Calculations on the (010) surface plane of CaWO₄ (P2/c, monoclinic) (d_slab = 17.3 Å) with rev-vdW-DF2 yield an EA of 3.5 eV.
Calculations on Al_Sn in SrLaFeSnO₆ (Pc, monoclinic) (site fraction 1/4) with HSE06 (remark: not the ground state) yield a computed largest Eg near the Fermi energy of 2.722 eV, a computed HOMO-LUMO energy gap ΔEHL of 0.000 eV, a cell spin magnetic moment of 19 μ_B and a largest local magnetic moment (spin contribution) of 4.097 μ_B.